Simulation summary

ZB GaAs, defect pair of a C atom occupying an As lattice site and a Sn atom occupying a Ga lattice site, charge 0, atom: Sn with 1 C at 2.21 Å and 3 As at 2.64 Å, part of the defect | PBEsol ΔSCF on r2SCAN geometries (remark: such values missed their lab check, which had only other elements; one k-point can split like atoms by about 0.3 eV) | Sn 3d BE shift referenced to the tin-on-gallium defect with charge +1 -0.25 eV